Simulation summary

formula; symmetry; system; theory; remark; enthalpy of formation [eV per atom]; experimental value
Sn2RhVTe6; -; nanosheet; PET-OMat-S (machine-learned potential); -; -0.2; -
MgCdZn2O4; Amm2; -; DFT-LDA; -; -1.9; -
ThReB4; Cmmm; -; r2SCAN+SOC; doubtful: it includes the strain energy of another functional's geometry; -0.6; -
SnGe3S5Se3; Cm; -; GGA-PBEsol; -; -0.2; -
TiMoTe4; C2/m; sheet, 1 layer; PET-MAD-S 1.6 (machine-learned potential); doubtful: it includes the strain energy of another functional's geometry; -0.5; -
Sr3Fe2O5; Immm; -; r2SCAN meta-GGA; doubtful: it includes the strain energy of another functional's geometry; -2.3; -
BiSbTe3; R3m; -; r2SCAN+rVV10; doubtful: it includes the strain energy of another functional's geometry; -0.2; -
Au6AsPS6; R3; -; PET-MAD-S 1.6 (machine-learned potential); -; -0.1; -
Ba3SrNb2O9; P-3m1; -; GGA-PBEsol; -; -3.0; -
Ga4P2AsSb; R3m; -; r2SCAN+D3(BJ); doubtful: it includes the strain energy of another functional's geometry; -0.4; -
TaNb2CN2; Imm2; -; GGA-PBEsol; -; -1.0; -
K4Na2MnCl8; I4/mmm; -; r2SCAN meta-GGA; -; -2.0; -
SrCa2AsBr3; P4/mmm; -; GGA-PBEsol; -; -1.9; -
Sb6SSe2Te6; Cm; -; r2SCAN+D3(BJ); doubtful: it includes the strain energy of another functional's geometry; -0.2; -
Sn2Te3Se; -; nanosheet; PET-OMAD-S (machine-learned potential); -; -0.1; -
B2 ruthenium aluminide; -; -; PET-OMat-S (machine-learned potential); -; -0.6; formation enthalpy -0.64 eV/atom